Calculated properties

| Formula | Space group | Case | Theory | Remark | Result |
|---|---|---|---|---|---|
| ordered BeSn0.5Ge0.5As2 | I-4 | - | r²SCAN | - | total magnetic moment per atom 0.00 Bohr magnetons per atom |
| trigonal Bi2Ge2Te5 | - | - | HSE06 | - | calculated smallest direct band-gap energy Eg,dir 0.91 eV |
| ScNi4Ge2 | P42/mnm | P at an interstitial site | r²SCAN | with the framework broken | binding energy (BE) of one additional P atom -0.56 eV |
| MgAg5 | P-62m | - | r²SCAN | - | total magnetic moment per atom 0.00 Bohr magnetons per atom |
| Sc3AsSe2 | Immm | - | r²SCAN+rVV10 | - | formation energy -1.81 eV atom⁻¹ |
| CdPdAs4O12 | P-31m | - | r²SCAN | - | largest atomic magnetic moment 1.39 Bohr magnetons; saturation magnetisation μ_0M_s 0.00 T; lowest energy among non-FM spin configurations, referenced to FM -1 meV per magnetic atom |
| Fe3CoGa (100) | Cm | - | RPBE | on the FeGa side of (100), next to Fe and Ga | dissociative chemisorption energy of H2 with fragments on neighbouring sites at the RPBE level 0.00 eV |
| Pd5InAl2 (110) | Cmmm | - | r²SCAN | - | workfunction 4.54 eV |
| In8Ga16Al7SbO48 | C2 | treated as non-magnetic | r²SCANh | - | density 5.79 g/cm^3 |
| Pt3PbP | P4/nmm | - | r²SCAN | - | density 15.05 g/cm^3; energy above the convex hull of competing phases 65 meV per atom; cohesive energy 4.99 eV atom⁻¹; electronic DOS g(EF) 0.69 per eV per atom |
| In2AlSb3 (112) | I-4m2 | - | r²SCAN | - | surface energy γ 0.62 J/m² |
| anti-CdI2-type dititanium oxide | - | - | PBEsol | - | formation energy -1.91 eV atom⁻¹ |